Simulation summary

With HSE06 + a hydrogenic model with r2SCAN's band mass, we obtain for Li on Cd's site in zinc-blende CdTe (F-43m) (remark: spin-orbit coupling matters here, and is left out; not checked against measurements) an acceptor ionization energy (0/-) of 0.07 eV and a trap depth Ec − Et (0/-) of 1.50 eV. When CdTe (F-43m) is measured, the defect level above the valence band is 57.8 meV (for Li, acceptor, substitutional, photoluminescence) and the defect level above the valence band is 58 meV (for Li, shallow acceptor, Cd site).
With r²SCAN, we obtain for a (111) slab of MgO (Fm-3m) (one face of a slab cut with steps, 17.0 Å thick, lateral cell 5.93 by 5.93 Å, included angle 60°, uppermost Mg on that face) (remark: may depend on the slab's thickness) a net Bader charge of 1.63 e and a shortest Mg-O interatomic distance of 1.877 Å.